Computed values

| crystal | symmetry | case | functional | adsorption energy of O by RPBE [eV] |
|---|---|---|---|---|
| orthorhombic NbW2B4 | Immm, No. 71 | (001) slab, slab: large | RPBE | -1.40 |
| NbGeSb | P4/nmm | (001) surface, slab: large | RPBE | 0.79 |